Simulation summary

HSE06 hybrid DFT predicts that an oxygen dopant on a chlorine site (O_Cl) (3-fold site) in alpha-Y₂NCl₃ (1 out of 12) has a calculated width of the largest electronic gap close to E_F of 2.574 eV, a calculated HOMO-LUMO gap of 1.777 eV, a total spin moment per cell of 1 μB and a largest on-site spin moment of 0.774 μB.
r2SCAN meta-GGA predicts that tetragonal Al4 Cu1 Ni1 Ru2 (space group I4mm) has an a of 4.020 Å, a c-axis lattice parameter of 12.69 Å, a crystal density of 6.999 g/cm3, a mean distance to the closest neighbouring atom of 2.506 Å and a minimum atomic pair distance r_min of 2.472 Å.
DFT (PBEsol) predicts that the (100) surface of Ag2B2SSe3 (space group C2) (4.5 Å film) has an E_vac − E_CBM of 4.5 eV.
HSEsol gives a (110)-oriented orthorhombic Ba2 Bi2 Mg1 surface (space group Cmc2₁) (slab thickness = 9.6 Å) a calculated E_g^dir of 0.977 eV.
r2SCAN meta-GGA predicts that a neutral Ti vacancy in Ti3Cu4Si2 (space group P-62m) (27-atom cell, from the pure elements) has an E_f of 3.1 eV.
HSE06 hybrid DFT predicts that a neutral Li interstitial in LiLa2FeO6 (space group R-3) (40-atom cell, from the pure elements) (remark: not the ground state; doubtful: it includes the strain energy of another functional's geometry) has an E_f of -0.8 eV.
DFT (PBEsol) predicts that tetragonal Co6 Hf1 Si6 Zr2 (space group I4/mmm) has a N(E) within ~0.4 eV of E_F of 0.563 states/eV per atom.
rVV10 predicts that a (110)-oriented cubic Ga1 Rh1 Ru1 Zr1 surface (space group F4̄3m) (slab thickness = 11.0 Å) has an E_vac − E_F of 4.4 eV.